With rev-vdW-DF2, we obtain for dissociation of adsorbed (CH₃)₃CNH₂ into (CH₃)₃CNH* and H* on Si-terminated TaSi₂(101̄2) (remark: not checked against measurements) a reaction energy (each species adsorbed separately) of -0.69 eV.
With r²SCAN+rVV10//rev-vdW-DF2, we obtain for the dissociation of adsorbed CH₃C(CH₃)N into adsorbed CH₃C(CH₂)N and H on Mo(111) (remark: not checked against measurements) a reaction energy (each species adsorbed separately) of -0.63 eV.
Calculations on the reaction O-H* + MoOCl4 → O-MoCl4(OH)* on TiN(111) covered by a complete O layer continuing the N sublattice, with H on one third of the O atoms (0.93 nm² supercell) with RPBE//r²SCAN+rVV10 (remark: not checked against measurements) yield a reaction energy (from the separated reactants to the adsorbed products) of -0.23 eV.
Calculations on RhCl₃(a) + BH₂(a) → RhCl₂(a) + BH₂Cl(a) on a Rh(111) surface with rev-vdW-DF2 (remark: this method puts whole depositions too far uphill) yield a reaction energy (each species adsorbed separately) of 0.06 eV.
Calculations on the decomposition of adsorbed SiH₂N(C(CH₃)(NCH₃))(CH₃) to adsorbed N,N'-dimethylacetamidinate and adsorbed SiH₂ over Ru(101̄1) (Me-amd: N,N'-dimethylacetamidinate) with RPBE//rev-vdW-DF2 (remark: not checked against measurements) yield a reaction energy (each species adsorbed separately) of -0.64 eV.
Calculations on the reaction [C4H9S]* + HfCl4 → Cl* + [C4H9S]HfCl3 at a full inhibitor layer of butanethiol (bound by BuSH → C4H9S* + ½ H2; 5.4 per nm²) on clean platinum (111) surface (1.67 nm² supercell) with r²SCAN+rVV10 (remark: not checked against measurements; the separated products may be too high) yield a reaction energy (from the separated reactants to the separated products) of 1.72 eV.
With optB88-vdW//rev-vdW-DF2, we obtain for the Mo(NH)F(a) + H(a) → Mo(NH)(a) + HF(a) step on a β-Mo₂N(001) slab with both Mo and N in the terminating layer (remark: this method puts whole depositions too far uphill; the program warned about an electronic state) a reaction energy (each species adsorbed separately) of 2.51 eV.
With RPBE//rev-vdW-DF2, we obtain for bond scission in adsorbed SiI₂OC(CH₃)(CHC(CH₃)(O)) yielding the adsorbates SiIOC(CH₃)(CHC(CH₃)(O)) and I on the Si-terminated (011) facet of PtSi (cell edges b < a < c) (remark: not checked against measurements) a reaction energy (each species adsorbed separately) of -0.56 eV.